Simulation summary

Crystal  Space group  Case  Theory  Remark  Result
the gas-phase dissociation SnCl4(NH3) → SnCl4 + NH3  -  -  PBE0-D3(BJ)//ωB97X-D3(BJ)  not checked against measurements  D_0 0.63 eV
Rh  Fm-3m  free-standing 1.14 nm thick (100) film, 6 atomic layers, with 6.9 O atoms/nm² adsorbed in an ordered layer on the top face, 300 K, current along [001]  PBEsol on rescaled r2SCAN geometries  not checked against measurements  ballistic conductance per unit width G/W 21.3 G₀/nm; conductance per unit cross-section in the ballistic limit 1.46 ×10¹⁵ S/m²; bulk-normalized ballistic conductance per area 0.608; relative conductivity σ/σ_bulk (constant-τ approximation, same τ for both) 0.360; ballistic conductance normalized to the clean-film value in the same crystallographic direction 0.756
the gas-phase dissociation Al(iBu)Cl2 → AlCl2 + iBu  -  -  r2SCAN-D4//ωB97X-D3(BJ)  not checked against measurements  D_0 3.12 eV
layer-ordered wurtzite GaN with Sc on 50% of cation sites, all in every second (0001) cation layer  -  no applied stress or strain, Ga24Sc24N48 cell, mono-domain  r2SCAN meta-GGA  not checked against measurements  piezoelectric constant e33 1.52 C/m²; piezoelectric constant e31 -0.37 C/m²; piezoelectric constant e15 -0.28 C/m²; substrate-clamped piezoelectric coefficient (e31,f) -1.24 C/m²
ZnSe  F-43m  Al on Zn's site at the intrinsic stacking fault on (111), charge +1  HSE06 on r2SCAN geometries  not checked against measurements  dopant segregation energy at the site closest to the fault plane, taken from the side of the polar fault with the lower dopant energy, negative values meaning segregation is favored 0.000 eV; minimum segregation energy over sites near the planar fault, for the side of the polar fault on which the defect has the lower energy, negative if bound to the fault -0.010 eV
cubic rhodium aluminide (RhAl)  Pm-3m  free-standing (110) slab, 1.47 nm thick,, 7-atomic-layer film with current flowing along [001] at 300 K  PBEsol on rescaled r2SCAN geometries  not checked against measurements  ballistic conductance per unit width G/W 11.2 G₀/nm; conductance per unit cross-section in the ballistic limit 0.588 ×10¹⁵ S/m²; bulk-normalized ballistic conductance per area 1.22; relative conductivity σ/σ_bulk (constant-τ approximation, same τ for both) 1.05
the third intermediate in the aqueous cleavage of the Si-H bond of Si(GeH3)F2-H (a cluster model of SiGe) by F⁻  -  3 further explicit waters, etchant at 1 mol/L, associative path; at this point: adduct  ωB97M-V/SMD//B3LYP-D4  -  WBI(Si–H_leaving) 0.78; IAO-derived charge of the silicon center 1.44 e; leaving H atom charge (IAO) -0.29 e; Wiberg bond order (WBO) of the new silicon–oxygen bond 0.32
amorphous mixed oxide of indium, gallium and zinc in the atomic proportions 2:2:1  -  O atom (bonded to 2 In and 1 Ga; 3.73 Å from the defect) at interstitial H (charge -1; as H on metal; nearest metals In at 1.8 Å, In at 2.0 Å, Ga at 2.8 Å, In at 3.1 Å and Zn at 3.2 Å)  LAK on r2SCAN geometries  such values missed their lab check; a learned potential made the glass; usually not the lowest form at this charge  C_Q (e²qQ/h) of ¹⁷O 3.90 MHz
gaseous GeFBr2⁻  -  singlet, anion of: dibromofluorogermyl radical  ωB97X-D3(BJ)  -  q_Hirshfeld(Ge) 0.09 e; q_Hirshfeld(F) -0.33 e; Hirshfeld atomic charge of each Br -0.38 e
cubic cobalt monosilicide (CoSi)  P2_13  silicon vacancy defect  r2SCAN meta-GGA  not checked against measurements; the vibrations' electronic state is unsure  Vineyard attempt frequency 13 THz
WF6 on hydroxylated wurtzite-phase ZnO(0001) carrying 5.6 μ-OH groups per nm²  -  associative (non-dissociative) adsorption at 0.92 nm⁻²  HSE06-D3//r2SCAN+rVV10  not checked against measurements; the slab has an unscreened polarization field; a bond of the surface opens  electronic adsorption energy ΔE_ads, exothermic negative -3.28 eV
hexagonal tungsten monocarbide (WC)  P-6m2  free-standing (0001) slab, 2.98 nm thick,, atomic layers: 21, termination: W on both faces  r2SCAN meta-GGA  -  relaxed interlayer distance between layers 1 and 2 from the top 1.355 Å; relaxed interlayer distance between layers 2 and 3 from the top 1.447 Å; relaxed interlayer distance between layers 3 and 4 from the top 1.410 Å
(101)-oriented α-cristobalite SiO2 with a single-silanol surface concentration of 4.9 × 10¹⁴ cm⁻²  -  C atom (bonded to 3 C and La; one of 3 alike) of intact adsorbed La(iPrCp)3, adsorption density 0.61 nm⁻²  r2SCAN on r2SCAN+rVV10 geometries  -  ground-state Bader charge of C -0.16 e; difference between the highest and lowest initial-state C 1s shifts of like atoms 0.20 eV
gallium zinc oxide (amorphous, 1 Ga per 1 Zn)  -  O atom (bonded to 1 Ga and 2 Zn; 3.99 Å from the defect) at an O vacancy (charge +2; the missing O was bonded to 2 Ga and 1 Zn; nearest metals Ga at 1.9 Å, Ga at 2.0 Å, Zn at 2.2 Å, Zn at 3.1 Å and Ga at 3.2 Å)  LAK on r2SCAN geometries  such values missed their lab check; a learned potential made the glass  C_Q (e²qQ/h) of ¹⁷O -3.65 MHz
3C-SiC  F-43m  Ta on Si's site, charge +1, no free-carrier scattering  HSE06 (partly with r2SCAN force constants) + T-matrix and Boltzmann transport  the same calculation in r2SCAN missed its lab check on dopants that give free carriers; the defect's scattering is probably a little low; from a small supercell, whose images affect the defect strongly  phonon thermal conductivity at 300 K and a defect density of 1 × 10¹⁷ cm⁻³ 533 W/(m·K); kL (300 K, defect conc. 1e18 cm⁻³) 492 W/(m·K); kL (300 K, defect conc. 1e19 cm⁻³) 372 W/(m·K); kph (300 K, defect conc. 1e20 cm⁻³) 169 W/(m·K)
monoclinic hafnium dioxide  P2_1/c  titanium-on-hafnium substitution, charge +1, spin 1/2, about C1 symmetry, nucleus: O with 3 Hf at 2.03 to 2.18 Å, 2.76 Å from the atom with the most spin  DD-PBE0 on HSE06 geometries  -  isotropic ¹⁷O hyperfine constant A_iso -6.91 MHz; ¹⁷O dipolar hyperfine coupling T (A∥ = a_iso + 2T) -7.29 MHz; Voronoi spin population of the atom 0.041 electrons
beta-trisilicon tetranitride  P6_3/m  interstitial tantalum, charge +1, spin 1, about S6 symmetry, nucleus: N with 3 Si at 1.71 to 1.73 Å, 4.46 Å from the atom with the most spin, mean of 6 alike  DD-PBE0 on HSE06 geometries  -  ¹⁴N isotropic hyperfine coupling constant 0.53 MHz; b(¹⁴N) in A∥ = a + 2b 0.10 MHz; CQ(¹⁴N) -2.42 MHz; Voronoi spin population of the atom 0.002 electrons
SiO2 on the polar faces of GaN  -  O vacancy (charge +2; 1.2 Å into the amorphous SiO2 from the interface at the Ga face (0001) of GaN; nearest its centre are Ga at 2.3 Å, O at 2.4 Å and Si at 2.9 Å) in a stack  PBEsol on HSE06 geometries  atoms' shifts narrowly missed their lab check; one small model of the interface; atoms move off their sites  defect-induced initial-state ΔEB(O 1s) for one atom at a distance of 3.2 Å from the defect center -0.23 eV; change in N 1s binding energy on introducing the defect (initial-state model, 2-atom average at 3.3 Å from the defect centre) 0.98 eV; defect-induced initial-state ΔEB(Ga 2p) for one atom at a distance of 3.4 Å from the defect center 0.23 eV; defect-induced initial-state ΔEB(O 1s) for one atom at a distance of 3.4 Å from the defect center 0.67 eV; defect-induced initial-state ΔEB(Ga 2p) for one atom at a distance of 3.5 Å from the defect center 1.07 eV; defect-induced initial-state ΔEB(O 1s) for one atom at a distance of 3.5 Å from the defect center 1.05 eV
zinc-blende Si0.5Ge0.5  -  cadmium-on-silicon substitution, chemically ordered alloy, total spin moment of 1 μ_B in the -1 charge state and 0 μ_B in the -2 charge state  r2SCAN + one-dimensional multiphonon theory with HSE06 coupling  less sure for a partly filled level; the carrier changes its orbital on the way; from an extrapolated curve; other routes probably dominate; such values missed their lab check badly, and real capture can be far faster  direct non-radiative multiphonon capture cross-section for holes at 300 K, defect initially in charge state -2 3.2e-21 cm²
clean NiSi(010) (Pnma setting, b the shortest axis)  -  surface Si atom (bonded to H, 4 Ni and Si; 0.2 Å above the adsorbate-free surface's top heavy atom) beside reacted HCl (split into Cl (on Si) and H (on Si)), adsorption density 0.89 nm⁻²  r2SCAN ΔSCF on r2SCAN+rVV10 geometries  its lab check passed, but had no case like this; the thin slab distorts; the surface is metastable, as it has a lower form; other products may be lower  Si 2p3/2 core-level binding energy relative to EF (calibrated against one experimental peak) 99.13 eV; Si 2p3/2 CLS relative to the substrate component -0.44 eV; Si 2p3/2 BE shift from the substrate line (initial-state part only) -0.54 eV; final-state contribution to the Si 2p3/2 core-level shift relative to the substrate peak 0.10 eV
gaseous Hf(NEt2)3⁺  -  singlet, rearranged, cation of: tris(diethylamido)hafnium  ωB97X-D3(BJ)  -  shortest Hf–N interatomic distance 1.996 Å
decomposition of chemisorbed or physisorbed C2H6 to surface-bound C2H5 and H on Al/Ir-terminated IrAl(110)  -  -  r2SCAN+rVV10//rev-vdW-DF2  not checked against measurements  reaction energy for separately adsorbed reactants and products -0.16 eV
gas-phase reaction e + IrCl(NH2) → Ir(NH2) + Cl⁺ + 2e  -  -  r2SCAN-D4//ωB97X-D3(BJ)  not checked against measurements; a ground state's spin is unsure  thermochemical threshold at 0 K 17.12 eV
gas-phase dissociative electron attachment e⁻ + ZnMe(nBu) → Zn(nBu) + CH3⁻  -  -  PBE0-D3(BJ)//ωB97X-D3(BJ)  not checked against measurements  thermochemical threshold at 0 K 3.08 eV
IrH(CO)3* → IrH(CO)2* + CO* on Ir(111)  -  -  harmonic transition-state theory on r2SCAN+rVV10//rev-vdW-DF2  the same calculation in rev-vdW-DF2 missed its lab check on barriers  base-10 logarithm of the forward reaction rate constant in s⁻¹ at 200 °C 12.5; base-10 logarithm of the forward reaction rate constant in s⁻¹ at 300 °C 12.6; base-10 logarithm of the forward reaction rate constant in s⁻¹ at 400 °C 12.6; log10 of the backward rate constant in site⁻¹ s⁻¹ at 300 °C and unit coverages 7.5
ferroelectric LN  -  silicon-on-lithium substitution  HSE06 hybrid DFT  the host's gap is unsure  E(3+/+) - E_VBM 4.45 eV; E_CBM - E(3+/+) 0.78 eV
the reaction CFO* → CF* + O* on Ru(0001)  -  -  r2SCAN+rVV10//rev-vdW-DF2  the same calculation in rev-vdW-DF2 missed its lab check  activation energy from the adsorbed reactant 1.23 eV
the C54 TiSi2(001) / 7 atomic planes of Ti-terminated rock-salt TiN(111) / C54 TiSi2(001) junction  -  listed from the bottom up, matched at 3:7:3 surface cells, strained by up to 3%, each crystal's close-packed rows turned from the last one's by 18° then 18°, with a the shortest axis and c the longest  r2SCAN meta-GGA  this method missed its lab check; an idealized interface  W_adh of the upper TiSi2 on TiN 3.87 J/m^2
gas-phase reaction AlMe2Et → AlHMe2 + C2H4  -  -  transition-state theory on CCSD(T)//PBE0-D3(BJ)  not checked against measurements  log10 k∞ (s⁻¹) at 200 °C -3.3; log10 k∞ (s⁻¹) at 300 °C -0.6; log10 k∞ (s⁻¹) at 400 °C 1.3
In-doped layered hexagonal GaN (41.7% of cation sites, layers held flat)  -  zero stress, one Ga28In20N48 special quasirandom structure (SQS)  DFT (PBEsol)  not checked against measurements  energy relative to the wurtzite phase 386.3 meV per formula unit
SiBr2Cl2* → SiBr2Cl* + Cl* on the Si-terminated TaSi2(10-12) surface  -  -  harmonic transition-state theory on RPBE//rev-vdW-DF2  -  log10 of the backward rate constant in site⁻¹ s⁻¹ at 300 °C and unit coverages -1.4; log10 of the fraction of gas-phase collisions with the surface that lead to reaction at 300 °C -15.4
adsorbed TiCl4 on the clean (001) surface of C54-TiSi2  -  coverage 0.64 per nm², reacted: split into TiCl3 (on Si and Ti) and Cl (on Ti), 1 Ti-Cl bond opened  rev-vdW-DF2  the thin slab distorts; the surface is metastable, as it has a lower form  shortest adsorbate–surface Cl–Ti distance 2.27 Å